Simulation summary

crystal & case & theory & remark & (+3/+2) charge transition level above the VBM of amorphous In2O3 [eV] & (+2/+1) charge transition level above the VBM of amorphous In2O3 [eV] \\
\hline
near-interfacial V_O defect with one N atom added, a-HfO2 on a-In2O3 & 0.0 Å into the a-HfO2 from interface 1 & HISS & one site in one model; a metastable level in HSE06; includes a wider rearrangement of the stack; the same calculation in HSE06 missed its lab check & 2.29 & 2.37 \\